Calculated properties

2H-silicon carbide (P6_3mc), biaxial ε_∥ = -1%, (0001) plane by PET-OMAD-S (machine-learned potential) → total energy per atom referenced to zero strain 3.846 meV per atom, half-trace of the in-plane stress tensor (compression negative) -6.068 GPa
GeO8SiSn2 (Imm2), (001)-plane biaxial strain: -3.6%, cell clamped out of plane by PBE (remark: doubtful) → total energy per atom referenced to zero strain 37.76 meV per atom